Calculated properties

We ran rev-vdW-DF2 on solid Cu(tfac)2 (molecular crystal, space group P-1, 1 formula unit per primitive cell) (remark: this method missed its lab check on differences between like compounds; melting and decomposition are ignored; this method overstates metal-organics' vapor pressures, on average over tenfold; a very soft mode may overstate the entropy and pressure; this functional's sublimation energies depend on the pseudopotentials) and found that its log₁₀(P_sat/Pa) at 25 °C is -2.8, its log₁₀(P_sat/Pa) at 75 °C is 0.3, its log₁₀(P_sat/Pa) at 125 °C is 2.5, its log₁₀(P_sat/Pa) at 175 °C is 4.3 and its subl. temp. (VP = 1 mmHg) is 388 K.
When the reaction N-H* + Si(nPr)(OMe)3 → N-Si(nPr)(OMe)2* + MeOH (Si(nPr)(OMe)3 = trimethoxy(propyl)silane) on a-Si3N4 slab terminated by NH2 (4.3 nm⁻²) and NH (4.3 nm⁻²) (A = 1.16 nm², P = 10 Pa) is calculated with transition-state theory on optB88-vdW//r2SCAN+rVV10 (remark: r2SCAN+rVV10 missed its lab check on sticking probabilities; its edge-sharing tetrahedra may be unusually reactive; one patch of a glass that a learned potential made; the slab has a lower form), the common logarithm of the net per-site reaction rate in s⁻¹ at 150 °C, competition from other reactions ignored is -7.8, the common logarithm of the net per-site reaction rate in s⁻¹ at 250 °C, competition from other reactions ignored is -7.2, the common logarithm of the net per-site reaction rate in s⁻¹ at 350 °C, competition from other reactions ignored is -6.8 and the common logarithm of the net per-site reaction rate in s⁻¹ at 450 °C, competition from other reactions ignored is -6.5.